Calculated properties

crystal & space group & method & narrowing of the bands at the Fermi level by G0W0 from r2SCAN [%] & occupied bandwidth by G0W0 from r2SCAN [eV] & quasiparticle weight Z at the Fermi level by G0W0 from r2SCAN \\
\hline
KBaNb2O5F & P4/mmm, #123 & G₀W₀@r2SCAN & 7 & 0.95 & 0.61 \\
LiSb2S4 & Fd-3m, #227 & G₀W₀@r2SCAN & -3 & 1.35 & 0.64 \\
cubic perovskite KBiO3 & - & G₀W₀@r2SCAN & -5 & 12.81 & 0.52 \\
InTiNb2O6 & P63/mcm & G₀W₀@r2SCAN & -3 & 0.89 & 0.59 \\
Bi2O3F & Pn-3m & G₀W₀@r2SCAN & 4 & 11.16 & 0.56 \\
Tl2TaNb2S6 & R32, #155 & G₀W₀@r2SCAN & -3 & 8.66 & 0.64 \\
CaNbO3 & Pnma & G₀W₀@r2SCAN & 8 & 0.94 & 0.60 \\
MgIn4N5 & I-4, #82 & G₀W₀@r2SCAN & 2 & 5.46 & 0.57 \\
In2ClF2 & I4/mmm, #139 & G₀W₀@r2SCAN & -11 & 8.58 & 0.58 \\
Rb2KBi3O9 & P4/mmm, #123 & G₀W₀@r2SCAN & -3 & 12.64 & 0.51 \\
Zr2O3 & P-4m2 & G₀W₀@r2SCAN & -7 & 3.12 & 0.67 \\
Ba2CdTaO6 & Fm-3m & G₀W₀@r2SCAN & -1 & 5.23 & 0.53 \\
BaInNb2O6 & Fm-3m & G₀W₀@r2SCAN & -16 & 8.06 & 0.65 \\
Sb2O3Cl3 & R32, #155 & G₀W₀@r2SCAN & -7 & 0.81 & 0.59 \\
Ba2HgTaO6 & Fm-3m, #225 & G₀W₀@r2SCAN & -10 & 4.60 & 0.59 \\
Ba2Nb5O9 & P4/mmm, #123 & G₀W₀@r2SCAN & -2 & 9.07 & 0.65 \\
NaBa2Nb4O12 & P4/mmm, #123 & G₀W₀@r2SCAN & 2 & 0.43 & 0.64 \\
cubic BaNbO3 & - & G₀W₀@r2SCAN & 9 & 1.01 & 0.64 \\
ordered BaTa0.5Nb0.5O3 & Fm-3m, #225 & G₀W₀@r2SCAN & 6 & 1.09 & 0.63 \\
Zr4O5N & P-42m & G₀W₀@r2SCAN & -3 & 8.80 & 0.66 \\
InNbS2 & P-6m2 & G₀W₀@r2SCAN & 2 & 8.20 & 0.71 \\
Sn2Te3 & R-3m, #166 & G₀W₀@r2SCAN & 0.00 & 8.02 & 0.71 \\
TlIn2S4 & Fd-3m, #227 & G₀W₀@r2SCAN & -9 & 7.83 & 0.64 \\
Ba2BiCdO6 & Fm-3m, #225 & G₀W₀@r2SCAN & -3 & 7.33 & 0.53 \\